AgRb2AsS4 (space group P-1, #2); HSE06; calculated Eg^dir 2.72 eV; calculated electronic band gap Eg with SOC included 2.67 eV
VHf2Ba3O9 (space group C2/m, #12); r2SCAN+U; average spin moment ms per V site including the moments it induces 1 μB
C32H18F20O6U (space group P-1, #2); r2SCAN+rVV10; net magnetic moment μ 0.00 μB/atom
MnCmO3 (space group Pnma, #62); r2SCAN+U; Nv at 300 K 1.3e+20 cm⁻³; energy separation to the next valence band of the same spin 0.49 eV; depth of the opposite-spin valence-band top below the VBM 0.75 eV
USrTlCl6 (space group P-31c, #163); r2SCAN+U shifted to the HSE06 gap; long-wavelength limit of the optical refractive index n∞ 1.73; ion-clamped dielectric constant 2.99; index of refraction at 589 nm 1.77; long-wavelength birefringence 0.029; birefringence at a wavelength of 589 nm 0.032; V-number 18
HfCdNa2O4 (space group P2/m, #10); HSE06; calculated Eg^dir 4.30 eV; calculated electronic band gap Eg with SOC included 3.85 eV; calculated spin-orbit-corrected direct band-gap energy 4.29 eV
SnZrBa2O6 (space group Fm-3m, #225); r²SCAN; VB1–VB2 splitting 0.00 eV
TcKRbBr6 (space group P-31c, #163); r2SCAN+rVV10; calculated Eg^dir 2.02 eV
Sn2La5Si (space group Pbam, #55); r²SCAN; density of states at the Fermi energy 0.54 per eV per atom
C7H13N3O3 (space group P2_1, #4); r2SCAN+rVV10; hole effective mass along a 2.8 m_e; mh* along b 5.8 m_e
Au5PdMg6 (space group Immm, #71); r²SCAN; shear modulus of elasticity 34.0 GPa; Young's modulus E 91.2 GPa; Poisson coefficient 0.34; theoretical density 9.97 g/cc; bulk modulus −V(∂P/∂V) 94.8 GPa; universal anisotropy 2.6
Ba3Sn2O7 (space group I4/mmm); r²SCAN; hole eff. mass (ab plane) 4.4 m_e; effective mass of holes in the c direction 2.5 m_e
Al4Ga3AuCa2 (space group P-4m2, #115); r²SCAN (remark: metallic, and in good metals electrons carry most of the heat); B/G 1.99; longitudinal sound velocity vL 4.84 km/s; vt 2.65 km/s; average sound speed v_avg 2.96 km/s; Debye temperature 325 K; glass limit of κ_lat 0.77 W/(m K)
C13H12MnN8 (space group P-1, #2); r2SCAN+rVV10; Mn 3d electron count per atom (filled states) 5.2; occupied Mn 3d band center relative to the valence band maximum -2.15 eV; C 2p electron count per atom (filled states) 2.7; occupied C 2p band center relative to the valence band maximum -5.98 eV; N 2p electron count per atom (filled states) 3.3; occupied N 2p band center relative to the valence band maximum -5.58 eV
CaLaSe2 (space group I41/amd); r2SCAN+rVV10; bare intraband plasma frequency ħω_p 3.77 eV; minimum Drude plasma frequency over polarization directions 3.19 eV; lowest plasmon energy ħω_pl 1.60 eV; width of the transparent region above the plasmon frequency 0.03 eV; solar absorptivity of the opaque material 61 %; visible transmittance T_vis at a film thickness of 10 nm 79 %
CuAsSe2 (space group Cm, #8); r2SCAN+rVV10; unsigned quadrupole coupling constant (QCC) of As 125 MHz; highest NQR transition frequency for As 62.7 MHz
LaTaN3 (space group P21/c); r²SCAN; shortest N–N distance 1.46 Å; shortest Ta–N distance 1.98 Å; shortest La–N distance 2.47 Å
Rb2Sn2BiSb (space group P3m1); r2SCAN+rVV10; density-of-states mass of conduction electrons 0.11 m_e; conduction band effective density of states Nc at 300 K 9.2e+17 cm⁻³; energy offset of the second conduction band from the first 0.49 eV; hole effective mass mh* 0.27 m_e; valence band DOS mass 0.79 m_e; Nv at 300 K 1.8e+19 cm⁻³
Ga6Pt3La (space group P2_1/m, #11); r²SCAN; average net Bader charge per La atom 1.54 e; average net Bader charge per Pt atom -1.34 e; average net Bader charge per Ga atom 0.41 e
AgAsSe2 (space group R-3m, #166); r²SCAN; VB1–VB2 splitting 0.59 eV
PuThK2Te4 (space group P2/m, #10); r2SCAN+rVV10; shortest Th–Te distance 3.14 Å; shortest Pu–Te distance 3.20 Å; shortest K–Te distance 3.46 Å
ZrTaGa (space group Fmmm); r²SCAN; bare intraband plasma frequency ħω_p 3.26 eV; minimum Drude plasma frequency over polarization directions 2.82 eV; lowest plasmon energy ħω_pl 17.82 eV; solar absorptivity of the opaque material 44 %; visible transmittance T_vis at a film thickness of 10 nm 23 %; spectral extent of optical hyperbolicity 0.00 eV
CrNiRhIr (space group Pmm2); r²SCAN; ρλ along the worst axis 7.53 ×10⁻¹⁶ Ω m²; current spin polarization 28 %
AlMnAu2 (space group P4/mmm, #123); r²SCAN; average net Bader charge per Au atom -1.32 e; average net Bader charge per Mn atom 0.96 e; average net Bader charge per Al atom 1.69 e